Calculated properties

Formula	Symmetry	Case	Theory	Remark	Static permittivity
ZnCd2C3N6	C2/m	-	r2SCAN	-	13.2
AlCdInSe3Te	P1, #1	[100] axis strained uniaxially by +1.2%	r2SCAN	-	9.7
vacancy-ordered double perovskite Br6Cs2Hf	Fm-3m, #225	-	r2SCAN	-	6.4
CaO7Ti2Zr	C2, #5	-	r2SCAN	-	19.0
Ge2Mg3O8Zn	R-3m, #166	-	PBEsol	-	9.8
ZnAlBO4	I-4	+0.8% biaxial strain in the (001) plane	PBEsol	-	7.2
MgSSeZn	P-4m2, #115	ε_biax = +3% in the (001) plane, all other strains zero	r2SCAN+D4	-	8.4
Si2CN4	Aea2	+2.25% shear strain between [001] and [100]	r2SCAN	-	6.3
γ-GeMg2O4	-	+2% equibiaxial strain in (001)	PBEsol	-	9.1
Ge3P4	P31c, #159	-	PBEsol	doubtful	23.6
Sr2ScNbO6	C2/m	+2.4% shear strain between [001] and [010]	PBEsol	-	43.0
SiGe5N8	Cc	-	r2SCAN	-	8.8